transition-state theory on optB88-vdW//r²SCAN+rVV10 predicts that the reaction Ru(PhEt)(Et-chd) → RuC16H22(H)* (in which its Ru-C bond parts, with what it took from the surface in brackets; Ru(PhEt)(Et-chd) = (1-ethyl-1,4-cyclohexadiene)(ethylbenzene)ruthenium) on α-cristobalite SiO$_{2}$(101) surface with 4.9 Si-H groups per nm² (cell footprint 1.63 nm², gas pressure set to 10 Pa) (remark: r2SCAN+rVV10 missed its lab check on sticking probabilities; a lower path may exist; with estimated vibrations) has a log10 of the forward rate constant from the adsorbed state (s⁻¹) at 250 °C of -1.5. transition-state theory on optB88-vdW//r²SCAN+rVV10 predicts that the reaction O-H* + WF6 → O-WF5* + HF at a full inhibitor layer of (dimethylamino)trimethylsilane (bound by SiMe3(NMe2) + H* → SiC3H9* + C2H7N; 2.7 per nm²) on amorphous Al2O3 with 7.2 OH per nm² (1.11 nm² cell, gas at 10 Pa) (remark: not checked against measurements; one patch of a glass that a learned potential made; the slab has a lower form; with estimated vibrations) has a log10 of the forward rate constant from the adsorbed state (s⁻¹) at 400 °C of -0.2. transition-state theory on optB88-vdW//r²SCAN+rVV10 gives the reaction ZrCp(NMe2)3 → Zr(C5H5)(NMe2)2* + NMe2* (ZrCp(NMe2)3 = (cyclopentadienyl)tris(dimethylamido)zirconium) at a full inhibitor layer of butanethiol (bound by BuSH → C4H9S* + ½ H2; 6.1 per nm²), less one molecule per cell, on clean W(110) surface (cell footprint 1.48 nm², gas pressure set to 10 Pa) (remark: not checked against measurements; a surface atom is drawn up, over an unknown barrier; from a constrained structure, not a true saddle; the reference layer relaxed to a lower form; with estimated vibrations) a log10 of the forward rate constant from the adsorbed state (s⁻¹) at 250 °C of -53.2. transition-state theory on optB88-vdW//r²SCAN+rVV10 gives the reaction [C4H9S]* + SiH3(NSi2H6) → NSi2H6* + [C4H9S]SiH3 at a full inhibitor layer of butanethiol (bound by BuSH → C4H9S* + ½ H2; 6.1 per nm²), less one molecule per cell, on bare Cu(111) (1.48 nm² cell, gas at 10 Pa) (remark: not checked against measurements; an unconfirmed saddle; other bonds change too; with estimated vibrations) a log10 of the forward rate constant from the adsorbed state (s⁻¹) at 250 °C of -15.0. transition-state theory on ωB97M-V//r²SCAN+rVV10 predicts that the reaction O-H* + SiMe3(NMe2) → O-SiMe3* + HNMe2 (SiMe3(NMe2) = (dimethylamino)trimethylsilane) on aminated monoclinic HfO$_{2}$(001) surface with 3.8 NH$_{2}$ and 3.8 OH groups per nm² (all in bridging sites) (cell footprint 1.06 nm², gas pressure set to 10 Pa) (remark: r2SCAN+rVV10 missed its lab check on sticking probabilities; an approximate top, which may be no true saddle; the slab has a lower form; with estimated vibrations) has a log10 of the forward rate constant from the adsorbed state (s⁻¹) at 250 °C of -8.8. transition-state theory on optB88-vdW//r²SCAN+rVV10 gives the reaction Hf(NMe2)4 → Hf(NMe2)3* + NMe2* (Hf(NMe2)4 = tetrakis(dimethylamido)hafnium) at a full inhibitor layer of butanal (bound by butanal → C4H7O* + ½ H2; 6.1 per nm²), less one molecule per cell, on clean Co(0001) surface (cell footprint 1.47 nm², gas pressure set to 10 Pa) (remark: not checked against measurements; a structure isn't fully relaxed; from a constrained structure, not a true saddle; the reference layer relaxed to a lower form; with estimated vibrations) a log10 of the forward rate constant from the adsorbed state (s⁻¹) at 250 °C of -27.2. transition-state theory on HSE06-D3(BJ)//r²SCAN+rVV10 predicts that the reaction O-H* + MoCl5 → O-MoCl4* + HCl at a full inhibitor layer of acetic acid (bound by AcOH + OH* → C2H3O2* + H2O; 3.4 per nm²), less one molecule per cell, on amorphous WO$_{3}$ with 4.1 OH/nm² (model of the native oxide on W) (cell footprint 1.46 nm², gas pressure set to 10 Pa) (remark: not checked against measurements; an unconfirmed saddle; its electronic state is in doubt; may be too low, as electrons probably enter the slab's coarsely sampled conduction band; one patch of a glass that a learned potential made; with estimated vibrations) has a log10 of the forward rate constant from the adsorbed state (s⁻¹) at 400 °C of 0.9. transition-state theory on HSE06-D3(BJ)//r²SCAN+rVV10 predicts that the reaction HfCl4 → HfCl3* + Cl* at a full inhibitor layer of butanethiol (bound by BuSH + OH* → C4H9S* + H2O; 5.8 per nm²), less one molecule per cell, on La$_{2}$O$_{3}$(0001) (hexagonal, hydroxylated, 10.0 OH/nm²) (cell footprint 1.20 nm², gas pressure set to 10 Pa) (remark: not checked against measurements; from a constrained structure, not a true saddle; other bonds change too; the inhibitors move aside, over an unknown barrier; the slab has a lower form; the surface has many forms, and lower ones may exist; the top may be a constrained point on the way into the layer; with estimated vibrations) has a log10 of the forward rate constant from the adsorbed state (s⁻¹) at 250 °C of 8.2.